formula & space group & functional & E$_{f}$ [eV atom⁻¹] \\
\hline
Ag2ScCl7 & P-1 & r2SCAN+rVV10 & -1.33 \\